Computed values

We ran GAM on InScN$_2$ (space group Cmmm) (superlattice period 1 + 1) (remark: doubtful) and found that its hole mass (harmonic mean over directions) is 2.060 m_e.

When a nanosheet of silicon monophosphide (2L, θ = 180°, P-over-hollow registry) is calculated with rVV10, the calculated smallest direct gap is 1.910 eV.

When Nb2Fe (space group I4/mmm) is calculated with MACE-MPA-0 (machine-learned potential), the formation energy is -0.01 eV per atom.

When MnCuCo4Sn2 (space group P4/mmm) (1 + 1 superlattice) is calculated with r2SCAN+SOC, the calculated band gap is 0.00 eV.

We ran PBEsol on TiB (space group Pnma) and found that its formation energy is -0.89 eV per atom. In the lab, it shows a formation enthalpy of -160 kJ/mol (298 K).

When B2 AlPd (space group Pm-3m) is calculated with PBEsol, the Poisson's ratio (Hill average) is 0.354, the longitudinal speed of sound in a polycrystal is 5.578 km/s, the transverse speed of sound in a polycrystal is 2.654 km/s and the elastic Debye temperature is 368.0 K.

We ran HSE06 on Zn$_2$Au$_2$CaSr (space group P2$_1$/c) (superlattice period 2 + 2) and found that its volume is 23.1 Å³ per atom.

When TiCuAu (space group P6/mmm) (1 + 1 superlattice) is calculated with WC, the calculated band gap is 0.00 eV.